Simulation summary

| Formula | System | Theory | Remark | FS energy referenced to the separated reactants, neutral dangling bond and gas-phase H$_2$O [eV] |
|---|---|---|---|---|
| a Si dangling bond (backed by three Si) near the interface of HfSiO4 on Si(001) | 0.6 Å into the Si from interface 1, the upper (001) face of Si against HfSiO4, total charge 0, reaction: Si• + H2O → Si-OH + H | LC-ωPBE | one path at one site in one model; the released atom ends up bonded, not free; an end point may not be fully relaxed; the path dips below its end; the products have a lower arrangement; not checked against measurements | 0.27 |